RhCo [Pm-3m] by PW91 => volume 13 Å3/atom
HfSn3O8 [P-4m2], at 16 GPa by PET-OMat-S (machine-learned potential) => volume 11 Å3/atom